{"formula": "BaCo2P2O8", "sg": "P21/c", "xc": "r2SCAN+U", "first moment of the normalized barium partial phonon density of states [cm^-1]": 86, "first moment of the normalized cobalt partial phonon density of states [cm^-1]": 209, "first moment of the normalized phosphorus partial phonon density of states [cm^-1]": 638, "first moment of the normalized oxygen partial phonon density of states [cm^-1]": 493}
{"formula": "Y2NiCoO6", "sg": "P21/c", "xc": "r2SCAN+U", "first moment of the normalized yttrium partial phonon density of states [cm^-1]": 182, "first moment of the normalized nickel partial phonon density of states [cm^-1]": 247, "first moment of the normalized cobalt partial phonon density of states [cm^-1]": 340, "first moment of the normalized oxygen partial phonon density of states [cm^-1]": 427}
{"formula": "KPH2S2", "sg": "C2/c", "xc": "DFT-r2SCAN", "first moment of the normalized potassium partial phonon density of states [cm^-1]": 108, "first moment of the normalized phosphorus partial phonon density of states [cm^-1]": 358, "first moment of the normalized hydrogen partial phonon density of states [cm^-1]": 1321, "first moment of the normalized sulfur partial phonon density of states [cm^-1]": 199}
{"formula": "K2B2S7", "sg": "C2/c", "xc": "DFT-r2SCAN", "first moment of the normalized potassium partial phonon density of states [cm^-1]": 99, "first moment of the normalized boron partial phonon density of states [cm^-1]": 623, "first moment of the normalized sulfur partial phonon density of states [cm^-1]": 268}
{"formula": "RuBi2AgO8", "sg": "Cmmm", "xc": "DFT-r2SCAN", "average phonon wavenumber [cm^-1]": 299, "Debye temperature Θ_D based on the mean phonon frequency ⟨ω⟩ [K]": 574, "maximum phonon gap width Δω_max [cm^-1]": 47, "ZPVE [meV per atom]": 55.7, "specific heat c_v at 298 K [kJ/(kg K)]": 0.325}
{"formula": "ordered Mg0.5Cd0.5Se", "sg": "Pc", "xc": "r2SCAN+rVV10", "first moment of the normalized magnesium partial phonon density of states [cm^-1]": 237, "first moment of the normalized cadmium partial phonon density of states [cm^-1]": 98, "first moment of the normalized selenium partial phonon density of states [cm^-1]": 138}
{"formula": "FeKCl3", "sg": "Pnma", "xc": "r2SCAN+U", "first moment of the normalized potassium partial phonon density of states [cm^-1]": 108, "first moment of the normalized iron partial phonon density of states [cm^-1]": 152, "first moment of the normalized chlorine partial phonon density of states [cm^-1]": 162}
{"formula": "UMg2Na3Te6", "sg": "C2/m", "xc": "r2SCAN+rVV10", "average phonon wavenumber [cm^-1]": 115, "Debye temperature Θ_D based on the mean phonon frequency ⟨ω⟩ [K]": 220, "maximum phonon gap width Δω_max [cm^-1]": 0, "ZPVE [meV per atom]": 21.4, "specific heat c_v at 298 K [kJ/(kg K)]": 0.259}
{"formula": "GaAlSe3", "sg": "Cc", "xc": "r2SCAN+rVV10", "first moment of the normalized gallium partial phonon density of states [cm^-1]": 175, "first moment of the normalized aluminum partial phonon density of states [cm^-1]": 312, "first moment of the normalized selenium partial phonon density of states [cm^-1]": 149}
{"formula": "ZnC2O4", "sg": "P21/c", "xc": "DFT-r2SCAN", "first moment of the normalized zinc partial phonon density of states [cm^-1]": 155, "first moment of the normalized carbon partial phonon density of states [cm^-1]": 982, "first moment of the normalized oxygen partial phonon density of states [cm^-1]": 536}
{"formula": "InAsS3", "sg": "Pnma", "xc": "r2SCAN+rVV10", "first moment of the normalized indium partial phonon density of states [cm^-1]": 121, "first moment of the normalized arsenic partial phonon density of states [cm^-1]": 143, "first moment of the normalized sulfur partial phonon density of states [cm^-1]": 232}
{"formula": "Ho2SiO4S", "sg": "Pbcm", "xc": "DFT-r2SCAN", "first moment of the normalized holmium partial phonon density of states [cm^-1]": 128, "first moment of the normalized silicon partial phonon density of states [cm^-1]": 599, "first moment of the normalized oxygen partial phonon density of states [cm^-1]": 493, "first moment of the normalized sulfur partial phonon density of states [cm^-1]": 232}
{"formula": "Hg3ZrS2Cl6", "sg": "P21/c", "xc": "r2SCAN+rVV10", "first moment of the normalized mercury partial phonon density of states [cm^-1]": 71, "first moment of the normalized zirconium partial phonon density of states [cm^-1]": 175, "first moment of the normalized sulfur partial phonon density of states [cm^-1]": 283, "first moment of the normalized chlorine partial phonon density of states [cm^-1]": 156}
{"formula": "Li8NbO6", "sg": "P-1", "xc": "DFT-r2SCAN", "first moment of the normalized lithium partial phonon density of states [cm^-1]": 443, "first moment of the normalized niobium partial phonon density of states [cm^-1]": 229, "first moment of the normalized oxygen partial phonon density of states [cm^-1]": 397}
{"formula": "V3ScO9", "sg": "C2/c", "xc": "DFT-r2SCAN", "first moment of the normalized scandium partial phonon density of states [cm^-1]": 254, "first moment of the normalized vanadium partial phonon density of states [cm^-1]": 416, "first moment of the normalized oxygen partial phonon density of states [cm^-1]": 418}
{"formula": "Ag4SiO4", "sg": "P42/n", "xc": "DFT-r2SCAN", "first moment of the normalized silver partial phonon density of states [cm^-1]": 97, "first moment of the normalized silicon partial phonon density of states [cm^-1]": 553, "first moment of the normalized oxygen partial phonon density of states [cm^-1]": 471}
{"formula": "V2CAs MAX phase", "xc": "DFT-r2SCAN", "first moment of the normalized vanadium partial phonon density of states [cm^-1]": 256, "first moment of the normalized carbon partial phonon density of states [cm^-1]": 584, "first moment of the normalized arsenic partial phonon density of states [cm^-1]": 201}
{"formula": "CdSiAsP", "sg": "Cc", "xc": "DFT-r2SCAN", "first moment of the normalized cadmium partial phonon density of states [cm^-1]": 100, "first moment of the normalized silicon partial phonon density of states [cm^-1]": 341, "first moment of the normalized arsenic partial phonon density of states [cm^-1]": 178, "first moment of the normalized phosphorus partial phonon density of states [cm^-1]": 299}
{"formula": "GdPS4", "sg": "I41/acd", "xc": "DFT-r2SCAN", "first moment of the normalized gadolinium partial phonon density of states [cm^-1]": 94, "first moment of the normalized phosphorus partial phonon density of states [cm^-1]": 419, "first moment of the normalized sulfur partial phonon density of states [cm^-1]": 245}
{"formula": "Cs5GeAs3", "sg": "Pnma", "xc": "r2SCAN+rVV10", "first moment of the normalized cesium partial phonon density of states [cm^-1]": 57, "first moment of the normalized germanium partial phonon density of states [cm^-1]": 175, "first moment of the normalized arsenic partial phonon density of states [cm^-1]": 113}
{"formula": "Al2PbS4", "sg": "Cccm", "xc": "DFT-r2SCAN", "first moment of the normalized lead partial phonon density of states [cm^-1]": 44, "first moment of the normalized aluminum partial phonon density of states [cm^-1]": 329, "first moment of the normalized sulfur partial phonon density of states [cm^-1]": 242}
{"formula": "double perovskite OsFeCa2O6", "sg": "P21/c", "xc": "r2SCAN+U", "first moment of the normalized calcium partial phonon density of states [cm^-1]": 214, "first moment of the normalized iron partial phonon density of states [cm^-1]": 231, "first moment of the normalized osmium partial phonon density of states [cm^-1]": 192, "first moment of the normalized oxygen partial phonon density of states [cm^-1]": 423}
{"formula": "Zn2Na2O3", "sg": "P43212", "xc": "DFT-r2SCAN", "first moment of the normalized sodium partial phonon density of states [cm^-1]": 201, "first moment of the normalized zinc partial phonon density of states [cm^-1]": 186, "first moment of the normalized oxygen partial phonon density of states [cm^-1]": 383}
{"formula": "Cu3AsS4", "sg": "P-43m", "xc": "DFT-r2SCAN", "first moment of the normalized copper partial phonon density of states [cm^-1]": 126, "first moment of the normalized arsenic partial phonon density of states [cm^-1]": 177, "first moment of the normalized sulfur partial phonon density of states [cm^-1]": 248}
{"formula": "Ga2NiTeO6", "sg": "C2/c", "xc": "r2SCAN+U", "first moment of the normalized nickel partial phonon density of states [cm^-1]": 214, "first moment of the normalized gallium partial phonon density of states [cm^-1]": 247, "first moment of the normalized tellurium partial phonon density of states [cm^-1]": 180, "first moment of the normalized oxygen partial phonon density of states [cm^-1]": 451}
{"formula": "C2H4N8O2Zn", "sg": "C2/c", "xc": "r2SCAN+rVV10", "first moment of the normalized zinc partial phonon density of states [cm^-1]": 157, "first moment of the normalized carbon partial phonon density of states [cm^-1]": 965, "first moment of the normalized oxygen partial phonon density of states [cm^-1]": 399, "first moment of the normalized nitrogen partial phonon density of states [cm^-1]": 729, "first moment of the normalized hydrogen partial phonon density of states [cm^-1]": 1674}
{"formula": "epsilon-InAu3", "xc": "DFT-r2SCAN", "first moment of the normalized gold partial phonon density of states [cm^-1]": 67, "first moment of the normalized indium partial phonon density of states [cm^-1]": 102}
{"formula": "ordered Mg0.75Zn0.25O", "sg": "Cmmm", "xc": "DFT-r2SCAN", "first moment of the normalized magnesium partial phonon density of states [cm^-1]": 345, "first moment of the normalized zinc partial phonon density of states [cm^-1]": 182, "first moment of the normalized oxygen partial phonon density of states [cm^-1]": 431}
{"formula": "LiGaN4H8", "sg": "P21", "xc": "r2SCAN+rVV10", "first moment of the normalized lithium partial phonon density of states [cm^-1]": 409, "first moment of the normalized gallium partial phonon density of states [cm^-1]": 208, "first moment of the normalized nitrogen partial phonon density of states [cm^-1]": 510, "first moment of the normalized hydrogen partial phonon density of states [cm^-1]": 1632}
{"formula": "CaNaAsO4", "sg": "Pnma", "xc": "DFT-r2SCAN", "first moment of the normalized sodium partial phonon density of states [cm^-1]": 196, "first moment of the normalized calcium partial phonon density of states [cm^-1]": 227, "first moment of the normalized arsenic partial phonon density of states [cm^-1]": 327, "first moment of the normalized oxygen partial phonon density of states [cm^-1]": 445}
{"formula": "MoGa2InO6", "sg": "C2/c", "xc": "r2SCAN+U", "first moment of the normalized indium partial phonon density of states [cm^-1]": 177, "first moment of the normalized gallium partial phonon density of states [cm^-1]": 251, "first moment of the normalized molybdenum partial phonon density of states [cm^-1]": 226, "first moment of the normalized oxygen partial phonon density of states [cm^-1]": 467}
{"formula": "SmRbSe2", "sg": "R-3m", "xc": "r2SCAN+rVV10", "first moment of the normalized rubidium partial phonon density of states [cm^-1]": 82, "first moment of the normalized samarium partial phonon density of states [cm^-1]": 105, "first moment of the normalized selenium partial phonon density of states [cm^-1]": 129}